Q: What does r2SCAN + Boltzmann transport with a constant relaxation time give for Ca1 Cu4 P2 in P42/mnm (r2SCAN-relaxed structure) (remark: this method missed its lab check on Hall coefficients for a constant mean free path; so anisotropic that a polycrystal's value can lie far from the mean)?
A: The initial slope dρ_H/dB of the ordinary Hall resistivity for B ∥ a at 295 K (negative if electron-like) is 4.28 ×10⁻¹⁰ m³/C, the low-field ordinary Hall coefficient RH at 295 K for B ∥ c is -20.7 ×10⁻¹⁰ m³/C and the orientation-averaged normal Hall coefficient at 295 K (low field, negative for n-type conduction) is -4.05 ×10⁻¹⁰ m³/C.

Q: What does r2SCAN + spin-orbit coupling + Boltzmann transport with a constant relaxation time give for Ni1 Pd2 Te2 in Ibam (DFT-r2SCAN optimised structure, c0 < a0 < b0) (remark: the same calculation in r2SCAN missed its lab check on Hall coefficients for a constant mean free path; the mean Hall coefficient's sign depends on the scattering that is assumed)?
A: The initial slope dρ_H/dB of the ordinary Hall resistivity for B ∥ a at 295 K (negative if electron-like) is 7.27 ×10⁻¹⁰ m³/C, the ordinary low-field Hall coefficient RH for B ∥ b at 295 K (negative for electrons) is -3.41 ×10⁻¹⁰ m³/C, the low-field ordinary Hall coefficient RH at 295 K for B ∥ c is 0.246 ×10⁻¹⁰ m³/C and the orientation-averaged normal Hall coefficient at 295 K (low field, negative for n-type conduction) is 1.37 ×10⁻¹⁰ m³/C.

Task: estimate the PBEsol + Boltzmann transport with a constant mean free path result for face-centered cubic Ba (r2SCAN-relaxed structure) (remark: the same calculation in r2SCAN missed its lab check; the lattice has imaginary phonons at 295 K in one or more functionals).
Answer: ordinary Hall effect (OHE) coefficient at 295 K (weak field, negative for electrons) 14.3 ×10⁻¹⁰ m³/C

Q: What does PBEsol + Boltzmann transport with electron-phonon scattering give for L12 Mg3In in Pm-3m (remark: the same calculation in r2SCAN missed its lab check on Hall coefficients for a constant mean free path; may not be converged; the functionals disagree on the Hall coefficient's sign)?
A: The ordinary Hall effect (OHE) coefficient at 295 K (weak field, negative for electrons) is 0.021 ×10⁻¹⁰ m³/C.

Task: estimate the HSE06 + Boltzmann transport with a constant relaxation time result for Cs2AgAuCl6 in Fm-3m (r2SCAN structure) (remark: the same calculation in r2SCAN missed its lab check on Hall coefficients for a constant mean free path; without dispersion, so weakly bound layers or chains may lie too far apart; the mean Hall coefficient's sign depends on the scattering that is assumed).
Answer: ordinary Hall effect (OHE) coefficient at 295 K (weak field, negative for electrons) 5.24 ×10⁻¹⁰ m³/C

Task: estimate the PBEsol + Boltzmann transport with a constant mean free path result for Al2 Ca1 Ga2 in I4/mmm (r2SCAN-relaxed structure) (remark: the same calculation in r2SCAN missed its lab check; the mean Hall coefficient's sign depends on the scattering that is assumed; so anisotropic that a polycrystal's value can lie far from the mean).
Answer: initial slope dρ_H/dB of the ordinary Hall resistivity for B ∥ a at 295 K (negative if electron-like) 1.51 ×10⁻¹⁰ m³/C, low-field ordinary Hall coefficient RH at 295 K for B ∥ c -1.81 ×10⁻¹⁰ m³/C and orientation-averaged normal Hall coefficient at 295 K (low field, negative for n-type conduction) 0.401 ×10⁻¹⁰ m³/C

Q: What does r2SCAN + spin-orbit coupling + Boltzmann transport with a constant relaxation time give for B2 LuMg in Pm-3m (r2SCAN structure) (remark: the same calculation in r2SCAN missed its lab check on Hall coefficients for a constant mean free path; the mean Hall coefficient's sign depends on the scattering that is assumed)?
A: The ordinary Hall effect (OHE) coefficient at 295 K (weak field, negative for electrons) is -0.544 ×10⁻¹⁰ m³/C.

Q: What does LAK + Boltzmann transport with a constant mean free path give for Zr5GeSb3 in P63/mcm (r2SCAN structure) (remark: the same calculation in r2SCAN missed its lab check)?
A: The initial slope dρ_H/dB of the ordinary Hall resistivity for B ∥ a at 295 K (negative if electron-like) is -18.6 ×10⁻¹⁰ m³/C, the low-field ordinary Hall coefficient RH at 295 K for B ∥ c is -2.41 ×10⁻¹⁰ m³/C and the orientation-averaged normal Hall coefficient at 295 K (low field, negative for n-type conduction) is -13.2 ×10⁻¹⁰ m³/C.

Q: What does LAK + Boltzmann transport with a constant mean free path give for Ir7 Sc4 Si6 in Im-3m (r2SCAN-relaxed structure) (remark: the same calculation in r2SCAN missed its lab check; the mean Hall coefficient's sign depends on the scattering that is assumed)?
A: The ordinary Hall effect (OHE) coefficient at 295 K (weak field, negative for electrons) is -0.038 ×10⁻¹⁰ m³/C.

Task: estimate the HSE06 + Boltzmann transport with a constant mean free path result for P7 Pd9 Zr5 in Amm2 (crystal structure from r2SCAN, cell edges a, c, b in order of increasing length) (remark: the same calculation in r2SCAN missed its lab check; a component's sign depends on the scattering that is assumed).
Answer: initial slope dρ_H/dB of the ordinary Hall resistivity for B ∥ a at 295 K (negative if electron-like) -3.73 ×10⁻¹⁰ m³/C, ordinary low-field Hall coefficient RH for B ∥ b at 295 K (negative for electrons) 2.99 ×10⁻¹⁰ m³/C, low-field ordinary Hall coefficient RH at 295 K for B ∥ c 24.1 ×10⁻¹⁰ m³/C and orientation-averaged normal Hall coefficient at 295 K (low field, negative for n-type conduction) 7.79 ×10⁻¹⁰ m³/C

Task: estimate the r2SCAN + spin-orbit coupling + Boltzmann transport with a constant mean free path result for Ge1 Pd1 Ti1 in Pnma (r2SCAN-relaxed structure, b < a < c) (remark: the same calculation in r2SCAN missed its lab check; its Fermi surface is small, so slight doping could change this greatly).
Answer: initial slope dρ_H/dB of the ordinary Hall resistivity for B ∥ a at 295 K (negative if electron-like) -27.4 ×10⁻¹⁰ m³/C, ordinary low-field Hall coefficient RH for B ∥ b at 295 K (negative for electrons) 107 ×10⁻¹⁰ m³/C, low-field ordinary Hall coefficient RH at 295 K for B ∥ c 51.5 ×10⁻¹⁰ m³/C and orientation-averaged normal Hall coefficient at 295 K (low field, negative for n-type conduction) 43.8 ×10⁻¹⁰ m³/C

Task: estimate the HSE06 + Boltzmann transport with a constant mean free path result for As7 Ca2 Ni12 in P-6 (r2SCAN-relaxed structure) (remark: the same calculation in r2SCAN missed its lab check; the mean Hall coefficient's sign depends on the scattering that is assumed; so anisotropic that a polycrystal's value can lie far from the mean).
Answer: initial slope dρ_H/dB of the ordinary Hall resistivity for B ∥ a at 295 K (negative if electron-like) 0.040 ×10⁻¹⁰ m³/C, low-field ordinary Hall coefficient RH at 295 K for B ∥ c -3.08 ×10⁻¹⁰ m³/C and orientation-averaged normal Hall coefficient at 295 K (low field, negative for n-type conduction) -1.00 ×10⁻¹⁰ m³/C

Q: What does HSE06 + Boltzmann transport with a constant relaxation time give for Al1 Hf1 Pt1 in P-62m (r2SCAN-relaxed structure) (remark: the same calculation in r2SCAN missed its lab check on Hall coefficients for a constant mean free path; so anisotropic that a polycrystal's value can lie far from the mean)?
A: The initial slope dρ_H/dB of the ordinary Hall resistivity for B ∥ a at 295 K (negative if electron-like) is 5.90 ×10⁻¹⁰ m³/C, the low-field ordinary Hall coefficient RH at 295 K for B ∥ c is 12.0 ×10⁻¹⁰ m³/C and the orientation-averaged normal Hall coefficient at 295 K (low field, negative for n-type conduction) is 7.95 ×10⁻¹⁰ m³/C.

Q: What does HSE06 + Boltzmann transport with a constant relaxation time give for Pt3 Sb1 in I4/mmm (r2SCAN-relaxed structure) (remark: the same calculation in r2SCAN missed its lab check on Hall coefficients for a constant mean free path; so anisotropic that a polycrystal's value can lie far from the mean)?
A: The initial slope dρ_H/dB of the ordinary Hall resistivity for B ∥ a at 295 K (negative if electron-like) is 22.2 ×10⁻¹⁰ m³/C, the low-field ordinary Hall coefficient RH at 295 K for B ∥ c is 14.1 ×10⁻¹⁰ m³/C and the orientation-averaged normal Hall coefficient at 295 K (low field, negative for n-type conduction) is 19.5 ×10⁻¹⁰ m³/C.

Q: What does PBEsol + Boltzmann transport with a constant relaxation time give for stannite-type Cu2ZnGeTe4 (r2SCAN-relaxed structure) (remark: the same calculation in r2SCAN missed its lab check on Hall coefficients for a constant mean free path; without dispersion, so weakly bound layers or chains may lie too far apart; its Fermi surface is small, so slight doping could change this greatly; it has a gap, or nearly one, in some functional, so may be no metal; a component's sign depends on the scattering that is assumed)?
A: The initial slope dρ_H/dB of the ordinary Hall resistivity for B ∥ a at 295 K (negative if electron-like) is -111 ×10⁻¹⁰ m³/C, the low-field ordinary Hall coefficient RH at 295 K for B ∥ c is -172 ×10⁻¹⁰ m³/C and the orientation-averaged normal Hall coefficient at 295 K (low field, negative for n-type conduction) is -131 ×10⁻¹⁰ m³/C.

Q: What does PBEsol + Boltzmann transport with a constant mean free path give for Cd1 Hg2 in I4/mmm (r2SCAN-relaxed structure) (remark: the same calculation in r2SCAN missed its lab check; the lattice has imaginary phonons at 295 K in one or more functionals; the mean Hall coefficient's sign depends on the scattering that is assumed)?
A: The initial slope dρ_H/dB of the ordinary Hall resistivity for B ∥ a at 295 K (negative if electron-like) is 0.442 ×10⁻¹⁰ m³/C, the low-field ordinary Hall coefficient RH at 295 K for B ∥ c is 0.259 ×10⁻¹⁰ m³/C and the orientation-averaged normal Hall coefficient at 295 K (low field, negative for n-type conduction) is 0.381 ×10⁻¹⁰ m³/C.